Calculated properties

At the HSE06 level, Fe on Ga's site next to interstitial N in wurtzite GaN (P63mc) (charge -1, spin 3/2, about Cs symmetry) shows a total spin population on the Fe atoms of 3.07 electrons, a total spin population on the Ga atoms of 0.05 electrons and a total spin population on the N atoms of -0.12 electrons.
At the r2SCAN on HSE06 geometries level, a Fe_{Y} center in cubic Y2O3 (charge +1, spin 2, on the Y site with 6 O at a mean 2.28 Å, about Ci symmetry) shows a total spin population on the Fe atoms of 3.54 electrons, a total spin population on the O atoms of 0.43 electrons and a total spin population on the Y atoms of 0.03 electrons.